C54-TiSi₂(001), restructured from the clean surface, after adsorbing 11.5 Br per nm², simulation cell with a 1.57 nm² cross-section parallel to the surface by r²SCAN+rVV10 (remark: a rebuilt layer, which a real surface needn't reach) -> no. of broken back bonds (whole cell) 32
initially bare 4H-SiC(11-20), after adsorbing 14.9 F per nm², 1.07 nm² cell by r²SCAN+rVV10 (remark: a rebuilt layer, which a real surface needn't reach) -> no. of broken back bonds (whole cell) 10
niobium (110) surface, bare before adsorption, with 26.1 × 10¹⁴ H atoms/cm² adsorbed, simulation cell with a 0.92 nm² cross-section parallel to the surface by r²SCAN+rVV10 -> no. of broken back bonds (whole cell) 0
Cl-terminated Ge(111) (one Cl per top Ge atom) with 1.6 Cl per nm² additionally adsorbed, simulation cell with a 1.25 nm² cross-section parallel to the surface by r²SCAN+rVV10 (remark: a rebuilt layer, which a real surface needn't reach) -> no. of broken back bonds (whole cell) 1